Computed values

crystal; space group; system; functional; result
RuCo₃; Cmmm, #65; -; MACE-MPA-0 (machine-learned potential); ΔHf 0.16 eV per atom
In₂GaAl₃As₆; Cm, #8; -; GGA-PBE; average volume per atom 25.4 A^3/atom
IrPd₂Au₃; C2/m, #12; biaxially strained by -1.6% in the (100) plane; PET-OMAD-S (machine-learned potential); "total energy per atom referenced to zero strain 6.152 meV per atom; mean biaxial stress (tension positive) -3.864 GPa"
Ba₂NI; R3̄m, #166; -; LAK; average volume per atom 33.5 A^3/atom